DFT results

formula, symmetry, case, functional, remark, result
SnPtS2Se2, Pm, "sheet, 2 layers", rev-vdW-DF2, doubtful, ionisation energy 5.43 eV
Mg₂Zn₄S₃Te₃, P3m1, "neutral point defect Va_Te (site 3 of 3), 36 atoms per supercell", DFT-PBEsol, -, calculated largest gap near E_F 0.552 eV; calculated gap between the highest occupied and lowest unoccupied levels 0.552 eV
InGaSSe, R3m, -, DFT (r2SCAN), -, hole effective mass (harmonic mean over directions) 0.329 m₀
KBiPb, Imma, -, DFT (r2SCAN), -, calculated band gap E_g 0.00 eV